Simulation summary

At the transition-state theory on rev-vdW-DF2//r²SCAN+rVV10 level, the etch step (*Ge)(*Si)(*SiF)SiF + HF(g) → (*Ge)(*SiF)SiF2 + *SiH (HF breaking the Si-Si back bond; Ge in place of one of the site's Si neighbours) on F-terminated Si(100)-(2×1) (one F per dimer atom) (1.18 nm² cell) (remark: r2SCAN+rVV10 missed its lab check on barriers) shows a base-10 logarithm of the reaction rate in s⁻¹ per unoccupied site, starting from the gaseous reactant at 1 Torr and 25 °C of -15.1, a base-10 logarithm of the reaction rate in s⁻¹ per unoccupied site, starting from the gaseous reactant at 1 Torr and 250 °C of -7.3, a base-10 logarithm of the reaction rate in s⁻¹ per unoccupied site, starting from the gaseous reactant at 1 Torr and 600 °C of -3.1, a log10 of the elementary-step rate constant in s⁻¹ from the adsorbed state at T = 25 °C of -11.3, a log10 of the elementary-step rate constant in s⁻¹ from the adsorbed state at T = 250 °C of -1.2 and a log10 of the elementary-step rate constant in s⁻¹ from the adsorbed state at T = 600 °C of 4.1.

At the transition-state theory on RPBE//r²SCAN+rVV10 level, the reaction Si3H8(g) → SiH(SiH3)2* + H* (dissociative adsorption) at neighbouring atoms of two dimers in one row (bare Ge and bare Ge) on clean Si(001)-2×1 (2.36 nm² cell) (remark: r2SCAN+rVV10 missed its lab check on barriers; a state with two lone dangling bonds may have a lower, spin-polarized form) shows a log₁₀ of the rate of crossing the barrier from the gas, per free site, in s⁻¹, at p = 1 Torr and T = 400 °C of -5.5, a log₁₀ of the rate of crossing the barrier from the gas, per free site, in s⁻¹, at p = 1 Torr and T = 600 °C of -4.1, a log₁₀ of the rate of crossing the barrier from the gas, per free site, in s⁻¹, at p = 1 Torr and T = 800 °C of -3.1 and a log₁₀ of the rate of crossing the barrier from the gas, per free site, in s⁻¹, at p = 1 Torr and T = 1000 °C of -2.5.

According to transition-state theory on RPBE//r²SCAN+rVV10, the etch step (*O)SiF3 + HCl(g) → *OH + SiClF3(g) (HCl breaking the last Si-O back bond; once the site has reacted with 2 HF) on OH-terminated a-SiO2, 4.1 OH/nm² (at a site where one Si atom starts bonded to F at 1.56, F at 1.57, F at 1.57, O at 1.60 Å, 1.45 nm² cell) (remark: r2SCAN+rVV10 missed its lab check on barriers; one patch of a glass that a learned potential made; one site of one small amorphous model; the surface is metastable, as it has a lower form) has a log10 of the rate per vacant site in s⁻¹ for barrier crossing from the gas phase, 1 Torr and 25 °C of -20.3, a log10 of the rate per vacant site in s⁻¹ for barrier crossing from the gas phase, 1 Torr and 250 °C of -10.7 and a log10 of the rate per vacant site in s⁻¹ for barrier crossing from the gas phase, 1 Torr and 600 °C of -5.6.

At the transition-state theory on RPBE//r²SCAN+rVV10 level, the etch step (*Ge)2(*GeBr)GeBr + Br2(g) → (*Ge)2GeBr2 + *GeBr2 (Br2 breaking the Ge-Ge dimer bond) on Ge(100)-(2×1), with one Br on each dimer atom (1.28 nm² cell) (remark: r2SCAN+rVV10 missed its lab check on barriers; a lower path may exist) shows a base-10 logarithm of the reaction rate in s⁻¹ per unoccupied site, starting from the gaseous reactant at 1 Torr and 25 °C of -19.7, a base-10 logarithm of the reaction rate in s⁻¹ per unoccupied site, starting from the gaseous reactant at 1 Torr and 250 °C of -10.3 and a base-10 logarithm of the reaction rate in s⁻¹ per unoccupied site, starting from the gaseous reactant at 1 Torr and 600 °C of -5.2.